First-principles data

formula; space group; system; theory; median energy of the optical transitions [eV]
Ba3SiS5; P-43m; -; HSE06+BSE; 5.935
selenium dioxide; No. 26; -; GW (G0W0 from r2SCAN); 9.479
SrLaCuS3; Cmcm; -; GW (G0W0 from r2SCAN); 6.572
PbMgSnSe3; C2; -; HSE06+BSE; 2.882
Sr3TaNbO8; No. 160; -; DD-RSH-CAM; 11.77
IrBiSe; No. 198; -; DFT-r2SCAN; 2.800
Cd2Hg2MgZn5Se10; No. 6; -; r2SCAN50; 8.557
CuGa2AsS2; I-4m2; In substituting for Ga, 1 in 10; DFT-PBEsol; 3.706
chalcopyrite ZnSiAs2; I-42d; -; TASK; 5.029
SnPb3Se2Te2; Imm2; -; DFT-r2SCAN; 2.304
Ag4B4TeSSe6; No. 1; -; TPSS; 4.656
BiMoN3; No. 15; -; DSH; 4.454
SrScAgTe3; No. 63; -; mTASK; 4.984
Mg4SnS3Te2; No. 8; -; HSE03; 4.591
Mg4S3Te; No. 115; -; r2SCAN50; 9.520
SrSnF6; No. 166; -; DFT-HSE06; 16.19